Calculated properties

Within r2SCAN, a substitutional gallium impurity at the aluminum site adjacent to interstitial oxygen in alpha-aluminum oxide (R-3c) (in its lowest form at each charge) (remark: not checked against measurements) is found to have a transition level above valence band (+1/0) of 0.65 eV, a pressure coefficient of the transition level's height above the valence band (+1/0) of -12 meV/GPa and a pressure coefficient of the transition level's depth below the conduction band (+1/0) of 62 meV/GPa.
Co migration by the interstitial mechanism in W2N (I41/amd) was studied in RPBE on r²SCAN geometries (remark: not checked against measurements; the host's order may not be its lowest; a lower, disordered structure isn't counted), where its migration barrier (in all three dimensions) equals 1.98 eV and its solution energy at the highest saddle (against bulk Co) equals 5.06 eV.
The recoil ejection of HfF from the surface of fluorinated m-HfO2(001) (7.6 bridging F nm⁻²), further modified with 0.9 nm⁻² of O each replaced by 2 F (kick along the outward normal to the group HfF as a whole, which has 3 Hf-O and 3 Hf-F bonds to the surface and whose Hf lies 1.70 Å below the highest atom, 1.06 nm² cell at 0 K, one trajectory after a recoil of 16.03 eV, the departing fragment being the kicked atoms with any ligands that hung on them, less any that have broken away) was studied in r²SCAN molecular dynamics (remark: may be off, as the trajectory didn't conserve energy well), where its rise of the departing fragment (at 341.86 fs) equals 6.53 Å and its rise of the departing fragment (at 380.86 fs) equals 7.03 Å.
Within RPBE on r²SCAN geometries, Cr on Ta's site in TaN (P-62m) (the lowest of the inequivalent sites) (remark: not checked against measurements; may not be converged with the cell's size) is found to have a solution energy (against bulk Cr and bulk Ta) of 1.58 eV.
An ordered monolayer of the carboxylic acid C7H6O2 (R-COOH → RCOO* + H*, R = phenyl, H* on a surface anion) on uncoated rutile-phase SnO2(110) (3.11 molecules per nm², 2 per cell) was studied in r²SCAN+rVV10 on rev-vdW-DF2 geometries (remark: this kind of calculation missed its lab check; sensitive to the slab's thickness; such changes were mostly too negative), where its change in work function on coating (the step in the vacuum level, with no band bending) equals -2.29 eV.
Within r²SCAN+rVV10, the etch step (*Si)SnF3 → *SiF + SnF2(g) (SnF2 leaving; once the site has reacted with 2 F2; Sn in place of the reacting Si atom) on (2×1)-reconstructed Si(100) surface with each dimer atom capped by a single F (1.18 nm² cell) (remark: may include the relief of strain in an etched pit) is found to have a length of the new Si-F bond in the product of 1.61 Å.
Within ωB97M-V//r²SCAN+rVV10, the etch reaction AlF3(s) + PEt3(g) → AlF3(PEt3)(g) of AlF3 bulk (R-3c) (remark: only r2SCAN+rVV10 has a lab check's verdict) is found to have an overall reaction energy per atom removed of 1.61 eV.
An In atom (with a share of the trapped electrons; neighbours O at 2.18, 2.19, 2.24 and 2.33 Å; nearest metal In at 3.14 Å; 2.86 Å from the defect) at interstitial H (charge -1; as a hydroxyl; nearest metals Zn at 2.3 Å, In at 2.5 Å, In at 2.7 Å, In at 2.8 Å and In at 2.9 Å) in amorphous In-Zn-O with In:Zn = 2:1 was studied in LAK ΔSCF on r²SCAN geometries (remark: not checked against measurements; a learned potential made the glass; it may ionize in a larger cell; metals trap two of the electrons, and in HSE06 such forms are almost never as stable as charge +1; without the cell's charged background, about 0.2 eV higher per unit of positive charge), where its core-level In 3d binding-energy shift (relative to its element's mean in the defect-free film) equals -0.13 eV.
the reaction Rh(C2H4)2(acac)* → Rh(CH3C(O)CHC(CH2)O)(C2H4)2* + H* on Rh(111) precovered with 7.6 CO per nm² (1.57 nm² cell, acac: acetylacetonate) was studied in RPBE//rev-vdW-DF2, where its energy of the transition state less that on the clean surface, both relative to the gas equals 2.23 eV.
Within r²SCAN with HSE06 band edges, a substitutional selenium impurity at the oxygen site in rutile germania (in the growth that favours it most, with chemical potentials relative to the elements of -0.47 eV for Se and -2.73 eV for O) (remark: not checked against measurements) is found to have a formation energy with Fermi level at valence band top (charge +1) of 3.55 eV and a formation energy with Fermi level at valence band top (charge 0) of 5.42 eV.
Within r2SCAN, a substitutional ruthenium impurity at the lanthanum site in rhombohedral perovskite LAO (remark: the spin is unsure) is found to have a local moment on the Ru atom (charge -2, in its PAW sphere) of 2.79 μB.
The reaction Ge-Ge + H2 → Ge-H + H-Ge of one molecule with one Ge-Ge bond in GeSe glass (at one 2.5 Å bond picked for a low product, with the attacked Ge bonded to 3 Se and 1 Ge, and the leaving Ge to 4 Ge at angles of 82°, 107° and 112° to the bond, with the molecule beside it, before it reacts) was studied in r²SCAN+rVV10 (remark: a learned potential made the glass), where its Bader charge of the attacked Ge equals 0.72 e, its Bader charge of the leaving Ge equals 0.08 e, its Bader charge of the molecule's attacking H equals -0.02 e and its Bader charge of the transferred H equals -0.04 e.
perovskite BaZrO3 with 2 substitutional Al_Zr and 1 V_O in 8 formula units (lowest arrangement found, stress-free, space group Amm2, pseudocubic axes a ≤ b ≤ c) was studied in PBEsol on r²SCAN+rVV10 geometries (remark: not checked against measurements; its symmetry isn't settled), where its mean Born effective charge of Ba along a equals 2.67 e, its mean Born effective charge of Ba along b equals 2.67 e, its mean Born effective charge of Ba along c equals 2.86 e, its mean Born effective charge of Zr along a equals 5.87 e, its mean Born effective charge of Zr along b equals 5.87 e and its mean Born effective charge of Zr along c equals 6.05 e.
Within RPBE on rescaled r²SCAN geometries, an excess fluorine atom in a-W2N (mean over cells, most stable site half filled in equilibrium with ideal F2 gas) (remark: not checked against measurements; a cell of the glass isn't fully settled; a most stable site has a host atom moved to another place, and a lower one may have been missed; the glass itself settled at a site, which makes this unsure; a learned potential made the glass) is found to have a log10 of the gas pressure in bar (25 °C) of -75.7, a log10 of the gas pressure in bar (100 °C) of -58.8 and a log10 of the gas pressure in bar (400 °C) of -29.0.
anatase TiO2 (I41/amd) with Ce at 3.12% of the Ti positions and a dopant density of 9.1 × 10²⁰ /cm³ (periodic array of neutral dopants, at the undoped r2SCAN lattice, no spin-orbit coupling) was studied in LAK on r²SCAN geometries (remark: not checked against measurements), where its band velocity relative to the undoped band's (corrected for the array's band folding, conduction band, at the level that one electron per dopant would reach) equals 0.81, its spectral weight kept by the unfolded band (conduction band, at the level that one electron per dopant would reach) equals 75 %, its share of the band on Ce (conduction band, at the level that one electron per dopant would reach) equals 14 % and its share of the band on the replaced atom before doping (conduction band, at the level that one electron per dopant would reach) equals 3.0 %.
Within r²SCAN on PBEsol geometries, the amorphous phase of Al2La (melt-quenched) (remark: a learned potential made the glass) is found to have a density of states at the Fermi level of 0.58 states/(eV atom) and an energy above the Fd-3m crystal of 0.229 eV/atom.
Within r²SCAN+rVV10//rev-vdW-DF2, the reaction Hf(CH3O)(MeCp)2(NH)* → Hf(CH3O)(MeCp)2N* + H* on Hf/N-terminated HfN(100) (remark: this method puts whole depositions too far uphill) is found to have a reaction energy (each species adsorbed separately) of -0.36 eV.
Within r²SCAN-D4//ωB97X-D3(BJ), the gas-phase ion-pair formation e⁻ + CrCp(CO)(NO) → CrCp(NO)⁻ + CO⁺ + e⁻ (remark: not checked against measurements) is found to have a thermochemical threshold energy at 0 K of 14.21 eV.
Within harmonic transition-state theory on r²SCAN+rVV10//rev-vdW-DF2, the reaction Ru(tmm)(CO)3* → Ru(CO)3* + tmm* on Ru(10-15) precovered with 2.4 tmm per nm² (1.69 nm² cell, tmm: trimethylenemethane) (remark: the same calculation in rev-vdW-DF2 missed its lab check on clean surfaces' barriers; a ligand is bound by another atom than usual; the barrier may be far too high, as the path may not begin at the reactant's lowest pose; may be too fast, as any rise to the separated fragments isn't counted) is found to have a log10 of the forward rate constant in s⁻¹ (200 °C) of 8.5, a log10 of the forward rate constant in s⁻¹ (300 °C) of 9.6 and a log10 of the forward rate constant in s⁻¹ (400 °C) of 10.4.
Within HSE06 on r²SCAN+rVV10 geometries, tetragonal (P42/nmc) HfO2 co-doped with Gd on 12.5% and Si on 6.25% of the cation sites, with compensating vacancies on 3.12% of the O sites (stress-free, one quasi-random Hf26Gd4Si2O62 cell) (remark: not checked against measurements; the tetragonal cell is distorted, and is tetragonal only on average; 4f levels left out) is found to have a calculated band gap (counting any defect levels) of 5.97 eV.
Within harmonic transition-state theory on optB88-vdW//rev-vdW-DF2, the reaction AlH(iPr-amd)* → Al(iPr-amd)* + H* on Al-terminated Ni2Al3(10-11) (iPr-amd: N,N'-diisopropylacetamidinate) (remark: the same calculation in rev-vdW-DF2 missed its lab check on barriers) is found to have a log10 of the forward rate constant in s⁻¹ (200 °C) of 6.7, a log10 of the forward rate constant in s⁻¹ (300 °C) of 8.4, a log10 of the forward rate constant in s⁻¹ (400 °C) of 9.6 and a log10 of the backward rate constant in s⁻¹ (300 °C, per site at unit coverages) of 10.7.
The reaction GeH3Cl(g) → GeH3* + Cl* (dissociative adsorption) at the two atoms of one dimer (bare Ge and bare Ge) on Ge(001)-(2×1):H surface, apart from the reacting sites (2.56 nm² cell) was studied in transition-state theory on r²SCAN+rVV10 (remark: this method missed its lab check on barriers), where its log10 of the rate of crossing the barrier in s⁻¹ (from the gas at 1 Torr, per free site, 300 °C) equals 2.6, its log10 of the rate of crossing the barrier in s⁻¹ (from the gas at 1 Torr, per free site, 400 °C) equals 2.5, its log10 of the rate of crossing the barrier in s⁻¹ (from the gas at 1 Torr, per free site, 500 °C) equals 2.4, its log10 of the rate constant of crossing the barrier in s⁻¹ (from the adsorbed state, 300 °C) equals 8.4, its log10 of the rate constant of crossing the barrier in s⁻¹ (from the adsorbed state, 400 °C) equals 9.0 and its log10 of the rate constant of crossing the barrier in s⁻¹ (from the adsorbed state, 500 °C) equals 9.5.
Within r²SCAN on HSE06 geometries, a substitutional aluminum impurity at the silicon site adjacent to a substitutional boron impurity at the silicon site in sinoite (disilicon dinitride oxide) (charge -1, spin 1/2, about C1 symmetry, nucleus: Al with 1 O at 1.71 Å and 3 N at 1.80 to 1.90 Å, part of the defect, 1.9 Å from the atom with the most spin) (remark: the isotropic part lacks core polarization) is found to have an isotropic ²⁷Al hyperfine coupling a of -24.6 MHz and an axial ²⁷Al hyperfine coupling b (A∥ = a + 2b) of 0.28 MHz.
An O atom (bonded to 4 Zn; 2.77 Å from the defect) at an O vacancy holding one H (charge -1; as H on metal; the missing O was bonded to 1 Ga and 3 Zn; nearest metals Ga at 1.7 Å, Zn at 1.9 Å, Zn at 2.1 Å, Zn at 2.3 Å and Ga at 3.5 Å) in amorphous Ga-Zn-O with Ga:Zn = 1:2 was studied in HSE06 on r²SCAN geometries (remark: such values missed their lab check; a learned potential made the glass; metals trap two of the electrons, and in HSE06 such forms are almost never as stable as charge +1; the sign means little, as η is near 1), where its quadrupole coupling C_Q of ¹⁷O equals 2.89 MHz.